DFT results

Compound	Space group	Theory	Remark	Highest Γ-point phonon frequency [cm-1]
MnK$_{2}$H$_{6}$	Fm$\bar{3}$m, No. 225	GGA-PBEsol	without LO-TO splitting	1708